Calculated properties

compound	symmetry	case	functional	remark	result
HfZrO4	Pc	C on O's site, an ordered alloy, in its lowest form at each charge	HSE06	not checked against measurements	change in formation energy at a hydrostatic volume change of -1.5% (charge +2, Fermi level at the valence band top) 101 meV; change in formation energy at a hydrostatic volume change of +1.5% (charge +2, Fermi level at the valence band top) -121 meV; change in formation energy at -2% biaxial strain in the (001) plane (charge +2, Fermi level at the valence band top) 17 meV; change in formation energy at -1% strain under uniaxial stress along [100] (charge +2, Fermi level at the valence band top) -9 meV; change in formation energy at +1% strain under uniaxial stress along [100] (charge +2, Fermi level at the valence band top) -4 meV
diamond cubic Si	No. 227	nearest-neighbor B$_{Si}$–Zn$_{Si}$ pair, ground-state configuration in each charge state	HSE06	the pair may not be bound	change in formation energy at a hydrostatic volume change of -1.5% (charge -2, Fermi level at the valence band top) -123 meV; change in formation energy at a hydrostatic volume change of +1.5% (charge -2, Fermi level at the valence band top) 111 meV; change in formation energy at -2% biaxial strain in the (001) plane in the most favourable orientation (charge -2, Fermi level at the valence band top) -438 meV; change in formation energy at +2% biaxial strain in the (001) plane in the most favourable orientation (charge -2, Fermi level at the valence band top) -180 meV; change in formation energy at -1% strain under uniaxial stress along [110] in the most favourable orientation (charge -2, Fermi level at the valence band top) -216 meV; change in formation energy at +1% strain under uniaxial stress along [110] in the most favourable orientation (charge -2, Fermi level at the valence band top) -49 meV
InGaZnO$_{4}$	No. 10	nearest-neighbor N$_{O}$–W$_{In}$ pair, cations ordered, energetically most favourable configuration at each charge	HSE06	the supercell may bias an open shell's anisotropy; not checked against measurements	change in formation energy at a hydrostatic volume change of -1.5% (charge +1, Fermi level at the valence band top) 10 meV; change in formation energy at a hydrostatic volume change of +1.5% (charge +1, Fermi level at the valence band top) -14 meV; change in formation energy at -2% biaxial strain in the (001) plane (charge +1, Fermi level at the valence band top) -276 meV; change in formation energy at +2% biaxial strain in the (001) plane (charge +1, Fermi level at the valence band top) 290 meV; change in formation energy at -1% strain under uniaxial stress along [100] (charge +1, Fermi level at the valence band top) -51 meV; change in formation energy at +1% strain under uniaxial stress along [100] (charge +1, Fermi level at the valence band top) 48 meV
monoclinic HfO2	P21/c	W on Hf's site, in its lowest form at each charge	HSE06	the supercell may bias an open shell's anisotropy; not checked against measurements	change in formation energy at a hydrostatic volume change of -1.5% (charge +1, Fermi level at the valence band top) -92 meV; change in formation energy at a hydrostatic volume change of +1.5% (charge +1, Fermi level at the valence band top) 81 meV; change in formation energy at -2% biaxial strain in the (001) plane (charge +1, Fermi level at the valence band top) -292 meV; change in formation energy at +2% biaxial strain in the (001) plane (charge +1, Fermi level at the valence band top) 198 meV; change in formation energy at -1% strain under uniaxial stress along [100] (charge +1, Fermi level at the valence band top) -64 meV; change in formation energy at +1% strain under uniaxial stress along [100] (charge +1, Fermi level at the valence band top) 64 meV
theta-CuAl$_{2}$	-	point defect Si$_{Al}$	PBEsol	not checked against measurements	change in formation energy at a hydrostatic volume change of -1.5% -22 meV; change in formation energy at a hydrostatic volume change of +1.5% 21 meV; change in formation energy at -2% biaxial strain in the (001) plane -77 meV; change in formation energy at +2% biaxial strain in the (001) plane 96 meV; change in formation energy at -1% strain under uniaxial stress along [100] -14 meV; change in formation energy at +1% strain under uniaxial stress along [100] 17 meV
3C-SiC	No. 216	point defect Si$_{C}$, ground-state configuration in each charge state	HSE06	not checked against measurements	change in formation energy at a hydrostatic volume change of -1.5% (charge +1, Fermi level at the valence band top) 319 meV; change in formation energy at a hydrostatic volume change of +1.5% (charge +1, Fermi level at the valence band top) -311 meV; change in formation energy at -2% biaxial strain in the (001) plane in the most favourable orientation (charge +1, Fermi level at the valence band top) 559 meV; change in formation energy at +2% biaxial strain in the (001) plane in the most favourable orientation (charge +1, Fermi level at the valence band top) -461 meV; change in formation energy at -1% strain under uniaxial stress along [110] in the most favourable orientation (charge +1, Fermi level at the valence band top) 154 meV; change in formation energy at +1% strain under uniaxial stress along [110] in the most favourable orientation (charge +1, Fermi level at the valence band top) -134 meV
monoclinic ZrO2	P21/c	F on O's site next to a vacancy of O, in its lowest form at each charge	HSE06	the supercell may bias an open shell's anisotropy; not checked against measurements	change in formation energy at a hydrostatic volume change of -1.5% (charge 0) 3 meV; change in formation energy at a hydrostatic volume change of +1.5% (charge 0) -10 meV; change in formation energy at -2% biaxial strain in the (001) plane (charge 0) 22 meV; change in formation energy at +2% biaxial strain in the (001) plane (charge 0) -102 meV; change in formation energy at -1% strain under uniaxial stress along [100] (charge 0) 1 meV; change in formation energy at +1% strain under uniaxial stress along [100] (charge 0) -8 meV
wurtzite AlN	-	nearest-neighbor Mg$_{Al}$–V$_{N}$ pair, ground-state configuration in each charge state	HSE06	not checked against measurements	change in formation energy at a hydrostatic volume change of -1.5% (charge 0) 48 meV; change in formation energy at a hydrostatic volume change of +1.5% (charge 0) -58 meV; change in formation energy at -2% biaxial strain in the (001) plane (charge 0) 102 meV; change in formation energy at +2% biaxial strain in the (001) plane (charge 0) -182 meV; change in formation energy at -1% strain under uniaxial stress along [100] in the most favourable orientation (charge 0) 17 meV; change in formation energy at +1% strain under uniaxial stress along [100] in the most favourable orientation (charge 0) -31 meV
Ni	No. 225	point defect Ru$_{Ni}$	RPBE	this method missed its lab check	change in formation energy at a hydrostatic volume change of -1.5% 66 meV; change in formation energy at a hydrostatic volume change of +1.5% -61 meV; change in formation energy at -2% biaxial strain in the (111) plane 143 meV; change in formation energy at +2% biaxial strain in the (111) plane -101 meV; change in formation energy at -1% strain under uniaxial stress along [100] 13 meV; change in formation energy at +1% strain under uniaxial stress along [100] -11 meV
alpha-quartz SiO$_{2}$	-	nearest-neighbor As$_{Si}$–O$_{i}$ pair, ground-state configuration in each charge state	HSE06	the supercell may bias an open shell's anisotropy; not checked against measurements	change in formation energy at a hydrostatic volume change of -1.5% (charge 0) 40 meV; change in formation energy at a hydrostatic volume change of +1.5% (charge 0) -33 meV; change in formation energy at -2% biaxial strain in the (001) plane (charge 0) 95 meV; change in formation energy at +2% biaxial strain in the (001) plane (charge 0) -47 meV; change in formation energy at -1% strain under uniaxial stress along [100] in the most favourable orientation (charge 0) 9 meV; change in formation energy at +1% strain under uniaxial stress along [100] in the most favourable orientation (charge 0) -23 meV
beta-Ga$_{2}$O$_{3}$	-	point defect Au$_{Ga}$, ground-state configuration in each charge state	HSE06	not checked against measurements	change in formation energy at a hydrostatic volume change of -1.5% (charge +2, Fermi level at the valence band top) 74 meV; change in formation energy at a hydrostatic volume change of +1.5% (charge +2, Fermi level at the valence band top) -75 meV; change in formation energy at -2% biaxial strain in the (001) plane (charge +2, Fermi level at the valence band top) 103 meV; change in formation energy at +2% biaxial strain in the (001) plane (charge +2, Fermi level at the valence band top) 62 meV; change in formation energy at -1% strain under uniaxial stress along [100] (charge +2, Fermi level at the valence band top) -12 meV; change in formation energy at +1% strain under uniaxial stress along [100] (charge +2, Fermi level at the valence band top) 14 meV
cubic Sc$_{2}$O$_{3}$	-	nearest-neighbor H$_{i}$–H$_{i}$ pair, ground-state configuration in each charge state	HSE06	not checked against measurements	change in formation energy at a hydrostatic volume change of -1.5% (charge 0) 73 meV; change in formation energy at a hydrostatic volume change of +1.5% (charge 0) -72 meV; change in formation energy at -2% biaxial strain in the (001) plane in the most favourable orientation (charge 0) 96 meV; change in formation energy at +2% biaxial strain in the (001) plane in the most favourable orientation (charge 0) -118 meV; change in formation energy at -1% strain under uniaxial stress along [110] in the most favourable orientation (charge 0) -3 meV; change in formation energy at +1% strain under uniaxial stress along [110] in the most favourable orientation (charge 0) -32 meV
alpha-Al$_{2}$O$_{3}$	-	point defect Ni$_{Al}$, ground-state configuration in each charge state	HSE06	not checked against measurements	change in formation energy at a hydrostatic volume change of -1.5% (charge +1, Fermi level at the valence band top) -6 meV; change in formation energy at a hydrostatic volume change of +1.5% (charge +1, Fermi level at the valence band top) 6 meV; change in formation energy at -2% biaxial strain in the (001) plane (charge +1, Fermi level at the valence band top) 34 meV; change in formation energy at +2% biaxial strain in the (001) plane (charge +1, Fermi level at the valence band top) 156 meV; change in formation energy at -1% strain under uniaxial stress along [100] in the most favourable orientation (charge +1, Fermi level at the valence band top) 9 meV; change in formation energy at +1% strain under uniaxial stress along [100] in the most favourable orientation (charge +1, Fermi level at the valence band top) 30 meV
fluorite-type NiSi$_{2}$	-	point defect Ir$_{Ni}$	PBEsol	not checked against measurements	change in formation energy at a hydrostatic volume change of -1.5% 88 meV; change in formation energy at a hydrostatic volume change of +1.5% -82 meV; change in formation energy at -2% biaxial strain in the (001) plane 74 meV; change in formation energy at +2% biaxial strain in the (001) plane -63 meV; change in formation energy at -1% strain under uniaxial stress along [100] 10 meV; change in formation energy at +1% strain under uniaxial stress along [100] -9 meV
hexagonal La$_{2}$O$_{3}$	-	point defect Cu$_{La}$, ground-state configuration in each charge state	HSE06	not checked against measurements	change in formation energy at a hydrostatic volume change of -1.5% (charge 0) -52 meV; change in formation energy at a hydrostatic volume change of +1.5% (charge 0) 32 meV; change in formation energy at -2% biaxial strain in the (001) plane (charge 0) 35 meV; change in formation energy at +2% biaxial strain in the (001) plane (charge 0) -147 meV; change in formation energy at -1% strain under uniaxial stress along [100] in the most favourable orientation (charge 0) -14 meV; change in formation energy at +1% strain under uniaxial stress along [100] in the most favourable orientation (charge 0) -41 meV
Cu$_{2}$O	No. 224	point defect H$_{i}$, ground-state configuration in each charge state	HSE06	the supercell may bias an open shell's anisotropy; not checked against measurements	change in formation energy at a hydrostatic volume change of -1.5% (charge 0) 26 meV; change in formation energy at a hydrostatic volume change of +1.5% (charge 0) -28 meV; change in formation energy at -2% biaxial strain in the (001) plane in the most favourable orientation (charge 0) -51 meV; change in formation energy at +2% biaxial strain in the (001) plane in the most favourable orientation (charge 0) -43 meV; change in formation energy at -1% strain under uniaxial stress along [110] in the most favourable orientation (charge 0) -9 meV; change in formation energy at +1% strain under uniaxial stress along [110] in the most favourable orientation (charge 0) -8 meV